Q: What does r²SCAN give for the (0 0 1) face of tetragonal CuMnLaGe₂ (I4̄m2) (top layer half a plane of La, then Ge)?
A: The work function φ is 2.46 eV.

Q: What does r²SCAN give for the (0001) face of hexagonal Ti₅Si₃B (P6₃/mcm) (top layer Ti₂B, then Ti₃Si₃)?
A: The work function φ is 2.76 eV.

Q: What does r²SCAN give for the (0 1 0) face of CrB-type vanadium monoboride (Cmcm) (top layer V, then B)?
A: The work function φ is 3.81 eV.

Task: estimate the r²SCAN result for the (112) surface of Ba5In2Bi (I4/mcm) (ending in 2 Ba over Ba).
Answer: work function φ 2.19 eV